DFT results

WMoS3Se (P3m1), -0.5% biaxial strain in the (0001) plane
functional: PBE+D3(BJ)
strain normal to the (0001) plane: 0.172 %

tetragonal barium titanate, under biaxial strain of +1.6% in the (100) plane
functional: PBEsol
energy relative to the unstrained cell: 4.577 meV/atom
mean in-plane stress, positive in tension: 3.439 GPa